1. rock-salt SrO (Fm-3m, #225): HSE zone-center TO phonon frequency 207 cm^-1; vs observed: zone-centre TO phonon 227 cm⁻¹
2. monoclinic Ga$_2$S$_3$: BLYP (remark: the highest polar mode's) zone-center TO phonon frequency 364 cm^-1; vs observed: Ga2S3 (γ, F-43m): zone-centre TO phonon 9.45 THz (298 K, infrared reflectivity)